First-principles data

Formula & Case & Method & Remark & C_Q(¹⁷O) [MHz] \\
\hline
InGaZnO$_{4}$ in the amorphous phase & O atom (bonded to 2 Ga and 1 Zn at 1.87 to 2.00 Å), undefected host, quenched structure no. 1 & LAK on r2SCAN geometries & such values missed their lab check; a learned potential made the glass & 5.04 \\